Calculated properties

1. strontium platinum boride (Sr₂Pt₅B₄) (space group C2/m): r2SCAN meta-GGA mean Bader basin volume (Sr) 17.5 Å³, mean Bader basin volume (Pt) 20.4 Å³, mean Bader basin volume (B) 8.3 Å³